DFT results

Calculations on Y2AlSi2 [Immm] (+1.5% uniaxial strain along [010]) with PET-OMAD-S (machine-learned potential) yield a strain energy E_s of 1.674 meV per atom and a σ_uniaxial (tensile > 0) of 1.744 GPa.
Calculations on ordered Mg0.25Zn0.75O [I-42m] ((001) biaxial strain, ε = -1.2%) with PET-OMAD-S (machine-learned potential) yield a strain energy E_s of 1.133 meV per atom and a mean in-plane stress (negative in compression) of -1.289 GPa.
Calculations on Hf2CN [R-3m] ((0001) biaxial strain, ε = -3%) with PBEsol (remark: doubtful) yield a strain energy E_s of 40.21 meV per atom.
Calculations on ScGe2SbTe5 [P3m1] (+2.4% uniaxial strain along [11-20]) with rev-vdW-DF2 yield a strain energy E_s of 3.045 meV per atom and a σ_uniaxial (tensile > 0) of 1.410 GPa.
With PET-OMat-S (machine-learned potential), we obtain for hexagonal Fe3Sn ((0001) biaxial strain, ε = +0.5%) a strain energy E_s of 0.560 meV per atom and a mean in-plane stress (negative in compression) of 1.262 GPa.
With PBEsol, we obtain for ordered Hf0.75Zr0.25O2 [Pmm2] ((100) biaxial strain, ε = +2.25%) (remark: doubtful) a strain energy E_s of 9.262 meV per atom.
With PBE+D3(BJ), we obtain for InGa3Te4 [P3m1] (+1.5% biaxial strain in the (0001) plane) a strain energy E_s of 3.133 meV per atom and a mean in-plane stress (negative in compression) of 1.089 GPa.
With MACE-MPA-0 (machine-learned potential), we obtain for ordered Hf0.875Zr0.125N [P-6m2] ((10-10) in-plane biaxial strain of +2%, no out-of-plane cell relaxation) a strain energy E_s of 17.78 meV per atom and a mean in-plane stress (negative in compression) of 11.53 GPa.
With LDA, we obtain for ordered Si0.5Ge0.25Sn0.25 [P-4m2] ((001) biaxial strain, ε = +2%) a strain energy E_s of 7.013 meV per atom and a mean in-plane stress (negative in compression) of 2.307 GPa.
With rigid-ion Morse (force field), we obtain for NiO [P4_2/mmc] (uniaxial strain ε = +2% along [100]) a strain energy E_s of 3.744 meV per atom and a σ_uniaxial (tensile > 0) of 4.988 GPa.
Calculations on orthorhombic PtSi (uniaxial strain ε = +2% along [001]) with PET-OMat-S (machine-learned potential) yield a strain energy E_s of 3.624 meV per atom and a σ_uniaxial (tensile > 0) of 3.782 GPa.
Calculations on Ga3P2As [P3m1] (+3% shear, axes [11-20] and [0001]) with GFN1-xTB (tight binding) yield a strain energy E_s of 2.025 meV per atom and a shear stress τ of 0.947 GPa.
Calculations on CoPdCu [P-3m1] ((0001) biaxial strain, ε = -0.75%) with EAM (force field) yield a strain energy E_s of 1.270 meV per atom and a mean in-plane stress (negative in compression) of -2.148 GPa.
With WC, we obtain for baddeleyite-type TiO2 [P21/c] (+3% biaxial strain in the (100) plane) (remark: doubtful: it includes the strain energy of another functional's geometry) a strain energy E_s of 17.80 meV per atom.
With PET-OMat-S (machine-learned potential), we obtain for ZrTiNi2Si4 [Pm] ((010) biaxial strain, ε = +3%) a strain energy E_s of 15.30 meV per atom and a mean in-plane stress (negative in compression) of 5.539 GPa.
Calculations on C54 TiSi2 (uniaxial strain ε = +2.4% along [010]) with PBE yield a strain energy E_s of 7.060 meV per atom and a σ_uniaxial (tensile > 0) of 6.616 GPa.
With MACE-MPA-0 (machine-learned potential), we obtain for alpha-Cr2O3 (uniaxial strain ε = -0.75% along [0001]) a strain energy E_s of 0.389 meV per atom and a σ_uniaxial (tensile > 0) of -1.637 GPa.
With SevenNet-l3i5 (machine-learned potential), we obtain for SrCaFe2O6 [P4/mmm] ((100) biaxial strain, ε = +1.5%) a strain energy E_s of 3.418 meV per atom and a mean in-plane stress (negative in compression) of 3.098 GPa.
Calculations on BaS [P6_3/mmc] (uniaxial strain ε = +2.4% along [1-100]) with r2SCAN yield a strain energy E_s of 3.074 meV per atom and a σ_uniaxial (tensile > 0) of 1.345 GPa.
Calculations on HfSiO4 [P-6m2] ((10-10) biaxial strain, ε = -2%) with r2SCAN yield a strain energy E_s of 6.495 meV per atom and a mean in-plane stress (negative in compression) of -2.231 GPa.
Calculations on RuCo3Ge2Si2 [Cm] ((001) in-plane biaxial strain of -3%, no out-of-plane cell relaxation) with MACE-MPA-0 (machine-learned potential) yield a strain energy E_s of 32.04 meV per atom and a mean in-plane stress (negative in compression) of -13.89 GPa.
With PBEsol, we obtain for AlBN2 [R3m] ((0001) biaxial strain, ε = +2%) a strain energy E_s of 11.08 meV per atom and a mean in-plane stress (negative in compression) of 10.64 GPa.
Calculations on InAlO3 [Cm] ((010) biaxial strain, ε = -0.8%) with PET-OMAD-S (machine-learned potential) yield a strain energy E_s of 1.488 meV per atom and a mean in-plane stress (negative in compression) of -2.712 GPa.
With PET-OMat-S (machine-learned potential), we obtain for Ni2CuZn3 [P4/mmm] ((110) biaxial strain, ε = +2%) a strain energy E_s of 5.246 meV per atom and a mean in-plane stress (negative in compression) of 3.157 GPa.
With RPBE, we obtain for zinc-blende ZnSe (uniaxial strain ε = +2% along [111]) a strain energy E_s of 2.466 meV per atom and a σ_uniaxial (tensile > 0) of 1.651 GPa.
With PET-OMAD-S (machine-learned potential), we obtain for NiPtAg2Cu4 [P4/mmm] ((001) biaxial strain, ε = -2.4%) a strain energy E_s of 2.858 meV per atom and a mean in-plane stress (negative in compression) of -1.128 GPa.
With MACE-MPA-0+D3(BJ) (machine-learned potential), we obtain for AgO4I [I-42m] ((001) biaxial strain, ε = +0.5%) a strain energy E_s of 0.092 meV per atom and a mean in-plane stress (negative in compression) of 0.191 GPa.
Calculations on MgNiO2 [R-3m] (+1.2% biaxial strain in the (0001) plane) with MACE-MPA-0 (machine-learned potential) yield a strain energy E_s of 3.212 meV per atom and a mean in-plane stress (negative in compression) of 4.379 GPa.
Calculations on anatase HfO2 ((001) in-plane biaxial strain of +1%, no out-of-plane cell relaxation) with PBEsol yield a strain energy E_s of 3.745 meV per atom and a mean in-plane stress (negative in compression) of 4.622 GPa.
Calculations on GeSnO4 [P21/c] (+1.6% biaxial strain in the (001) plane, other dimensions held) with PBE yield a strain energy E_s of 6.638 meV per atom and a mean in-plane stress (negative in compression) of 5.703 GPa.
Calculations on NbTi3O8 [P2/m] ((010) biaxial strain, ε = +1%) with MACE-MPA-0 (machine-learned potential) yield a strain energy E_s of 1.983 meV per atom and a mean in-plane stress (negative in compression) of 2.821 GPa.
Calculations on InGa5N6 [R3] ((11-20) biaxial strain, ε = -0.8%) with PET-OMat-S (machine-learned potential) yield a strain energy E_s of 1.603 meV per atom and a mean in-plane stress (negative in compression) of -2.639 GPa.